At the HSE06 level, the Ga_Si–Ga_Si complex in diamond cubic Si [Fd-3m] (charge -1, spin 1/2, about D3d symmetry, nucleus: Si with 4 Si at 2.35 to 2.36 Å, 7.61 Å from the atom with the most spin, mean of 6 alike) shows a spin-up minus spin-down electron count in the atom's Voronoi cell of 0.006 electrons and a p-orbital spin population in the atom's PAW sphere of 0.003 electrons.

According to HSE06, C on O's site in monoclinic HfO2 [P21/c] (charge -1, spin 1/2, on the O site with 4 Hf at a mean 2.20 Å, about C1 symmetry, nucleus: Hf with 6 O at 2.08 to 2.24 Å and 1 C at 2.20 Å, 2.2 Å from the atom with the most spin) (remark: this charge is never the stable one) has a spin-up minus spin-down electron count in the atom's Voronoi cell of -0.001 electrons, a l = 0 projected spin population in the atom's PAW sphere of -0.001 electrons, a p-orbital spin population in the atom's PAW sphere of -0.001 electrons and a d contribution to the site's PAW-sphere spin magnetisation of -0.003 electrons.

At the r²SCAN on HSE06 geometries level, a Fe_i center in zincblende Si0.5Ge0.5 (an ordered alloy, charge 0, spin 1, about Td symmetry, nucleus: Si with 4 Ge at 2.40 Å, 8.2 Å from the atom with the most spin, mean of 24 alike) shows a spin-up minus spin-down electron count in the atom's Voronoi cell of -0.001 electrons.

According to r²SCAN on HSE06 geometries, interstitial As in zinc-blende GaAs [F-43m] (charge 0, spin 1/2, about Cs symmetry, nucleus: As with 4 Ga at 2.43 to 2.48 Å, 4.63 Å from the atom with the most spin, mean of 2 alike) has a spin-up minus spin-down electron count in the atom's Voronoi cell of 0.036 electrons.